Simulation summary

intermetallic TaMo₃ (C2/m, No. 12) was studied in HSE06, where its density of states within about 0.2 eV of the Fermi energy equals 0.352 states/eV per atom.